DFT results

Compound & Symmetry & System & Functional & Result \\
\hline
Ca2Pt3In & R-3m, no. 166 & - & GGA-PBEsol & modulus of rigidity 52 GPa; elastic modulus (E) 135 GPa \\
Ti3Co3BeB2 & P-62m, no. 189 & (21-31) surface plane, non-spin-polarized & GGA-PBEsol & specific surface energy 3.23 J m-2 \\
W3O6(P2O7) & Amm2, no. 38 & - & r2SCAN+rVV10 & modulus of rigidity 70 GPa; elastic modulus (E) 164 GPa \\
CaSc3O5 & Cmcm, no. 63 & - & r2SCAN, from the optical spectrum & intraband plasma frequency 2.36 eV \\
KNaAl2Te4 & P4/mcc & - & HSE & computed smallest valence-to-conduction band separation at the same k-point 2.23 eV \\
Hg3Mo8Se16 & P-3m1, no. 164 & - & r2SCAN+rVV10 & modulus of rigidity 23 GPa; elastic modulus (E) 58 GPa \\
Ca3CdO4 & Pm-3m, no. 221 & - & r²SCAN & modulus of rigidity 76 GPa; elastic modulus (E) 189 GPa \\
BeAl2TiO6 & Pnma & - & r2SCAN+U & volume 8.8 Å³/atom \\
Sc2B2S & P-6m2, no. 187 & (0001) surface plane & r²SCAN & specific surface energy 1.62 J m-2 \\
NaLa2AuO6 & P2_1/c, no. 14 & - & r²SCAN & Debye sound velocity 2.94 km s⁻¹; max. P-wave velocity V_P over all directions 5.27 km s⁻¹; min. single-crystal sound speed (all directions) 2.04 km s⁻¹; Z_ac (polycrystalline) 36.1 MRayl; Cahill minimum thermal conductivity κ_min at 300 K 0.90 W/m-K \\
CaMg2Sb2 & Fdd2, no. 43 & (110) surface plane & r2SCAN+rVV10 & specific surface energy 0.62 J m-2 \\
NaMg2B6C6 & P-31m & - & r²SCAN & volume 10.5 Å³/atom \\